Calculated properties

## Y2Zr2O7 (space group C2/m), N substituting for O (4-fold site), 1 in 21
DFT-r2SCAN results
total spin magnetic moment of the cell: 1 Bohr magnetons
maximum atom-resolved spin moment: 0.687 Bohr magnetons

## Pb3SnSe4 (space group Cmmm), Bi substituting for Pb (site 2 of 2), 16.7% Bi
DFT-HSE06 results
remark: doubtful
total spin magnetic moment of the cell: 0.000 Bohr magnetons
maximum atom-resolved spin moment: 0.000 Bohr magnetons

## manganese tin sulfide Mn3Sn2S2 (space group R-3m), neutral tin-site vacancy (6-fold site), 28-atom simulation cell
TM results
total spin magnetic moment of the cell: 24 Bohr magnetons
maximum atom-resolved spin moment: 2.173 Bohr magnetons

## Al2B5N7 (space group Cm), neutral nitrogen-site vacancy (site 1 of 4), 70-atom simulation cell
r²SCAN+rVV10 results
total spin magnetic moment of the cell: 1 Bohr magnetons
maximum atom-resolved spin moment: 0.124 Bohr magnetons

## PtN2 (space group Pa-3), Ni substituting for N, 1 in 16
DFT-r2SCAN results
total spin magnetic moment of the cell: 1 Bohr magnetons
maximum atom-resolved spin moment: 0.577 Bohr magnetons

## indium titanium fluoride In2TiF6 (space group C2/m), oxygen-for-fluorine substitution (site 1 of 2), 1 in every 18 substituted
vdW-DF-C09 results
total spin magnetic moment of the cell: 0.999 Bohr magnetons
maximum atom-resolved spin moment: 0.339 Bohr magnetons

## GeSe2 (space group I-42d), Bi substituting for Ge, 1 in 16
DFT-PBEsol results
remark: doubtful: the moment doesn't fit the electron count, so bands are partly filled on this k-mesh
total spin magnetic moment of the cell: 0.750 Bohr magnetons
maximum atom-resolved spin moment: 0.089 Bohr magnetons

## Al2Te5 (space group C2/m), Ge substituting for Al, 1 in 10
M05 results
total spin magnetic moment of the cell: 1 Bohr magnetons
maximum atom-resolved spin moment: 0.212 Bohr magnetons

## ReSi5N8 (space group P1), two widely spaced dopants
DFT (LDA) results
total spin magnetic moment of the cell: 2 Bohr magnetons
maximum atom-resolved spin moment: 0.696 Bohr magnetons

## TiGeO4 (space group P2/c), erbium-for-titanium substitution, 1 in every 4 substituted
SCAN+rVV10 results
total spin magnetic moment of the cell: 4 Bohr magnetons
maximum atom-resolved spin moment: 3.210 Bohr magnetons

## lanthanum zinc fluoride LaZnF5 (space group C2/c), neutral fluorine-site vacancy (site 1 of 3), 28-atom simulation cell
DFT-PBEsol results
total spin magnetic moment of the cell: 1 Bohr magnetons
maximum atom-resolved spin moment: 0.055 Bohr magnetons

## radium magnesium antimonide Ra2MgSb2 (space group Ibam), tin-for-antimony substitution, 1 in every 12 substituted
DFT-r2SCAN results
total spin magnetic moment of the cell: 1 Bohr magnetons
maximum atom-resolved spin moment: 0.280 Bohr magnetons

## Mg3BN3 (space group P4/mmm), mercury-for-boron substitution, 1 in every 8 substituted
OFR2 results
remark: doubtful
total spin magnetic moment of the cell: 0.001 Bohr magnetons
maximum atom-resolved spin moment: 0.000 Bohr magnetons

## Bi2GeO5 (space group Cm), nitrogen-for-oxygen substitution (site 3 of 4), 1 in every 20 substituted
DFT-PBEsol results
total spin magnetic moment of the cell: 1 Bohr magnetons
maximum atom-resolved spin moment: 0.417 Bohr magnetons

## magnesium cobalt hydride Mg2CoH5 (space group P4/nmm), iron-for-cobalt substitution, 1 in every 8 substituted
PBEsol+SOC results
total spin magnetic moment of the cell: 0.998 Bohr magnetons
maximum atom-resolved spin moment: 0.406 Bohr magnetons
maximum absolute site-resolved orbital moment m_orb: 0.002 Bohr magnetons

## U3O8 (space group Cmcm), Hf substituting for U (site 1 of 3), 1 in 12
DFT-r2SCAN results
total spin magnetic moment of the cell: 6 Bohr magnetons
maximum atom-resolved spin moment: 0.887 Bohr magnetons

## rhodium iron nickel oxide RhFeNi2O6 (space group R3), neutral antisite iron on the rhodium sublattice, 40-atom simulation cell
AK13 results
total spin magnetic moment of the cell: 33 Bohr magnetons
maximum atom-resolved spin moment: 4.099 Bohr magnetons

## fergusonite NbYO4, cadmium-for-yttrium substitution, 1 in every 4 substituted
DFT-PBEsol results
total spin magnetic moment of the cell: 0.914 Bohr magnetons
maximum atom-resolved spin moment: 0.073 Bohr magnetons

## Rb5AgSb2 (space group R-3m), neutral Ag vacancy, 32-atom cell
DFT-HSE06 results
total spin magnetic moment of the cell: 1 Bohr magnetons
maximum atom-resolved spin moment: 0.264 Bohr magnetons

## ordered In0.5Al0.5B2N3 (space group P3m1), lead-for-aluminum substitution, 1 in every 4 substituted
DFT-r2SCAN results
remark: doubtful
total spin magnetic moment of the cell: 0.125 Bohr magnetons
maximum atom-resolved spin moment: 0.093 Bohr magnetons

## VLi2GeO5 (space group P4/nmm), bismuth-for-germanium substitution, 1 in every 4 substituted
DFT-r2SCAN results
total spin magnetic moment of the cell: 3 Bohr magnetons
maximum atom-resolved spin moment: 0.602 Bohr magnetons

## CuSbF6 (space group Fm-3m), neutral copper interstitial, 32-atom simulation cell
DFT-HSE06 results
total spin magnetic moment of the cell: 0.004 Bohr magnetons
maximum atom-resolved spin moment: 0.001 Bohr magnetons

## ordered In0.375Ga0.5Al0.125N (space group R3m), neutral gallium-site vacancy (site 2 of 4), 48-atom simulation cell
DFT-PBEsol results
total spin magnetic moment of the cell: 2.954 Bohr magnetons
maximum atom-resolved spin moment: 0.528 Bohr magnetons

## layered NbLiO2, rhenium-for-niobium substitution, 1 in every 8 substituted
DFT-PBEsol results
remark: doubtful: the moment doesn't fit the electron count, so bands are partly filled on this k-mesh
total spin magnetic moment of the cell: 1.679 Bohr magnetons
maximum atom-resolved spin moment: 0.459 Bohr magnetons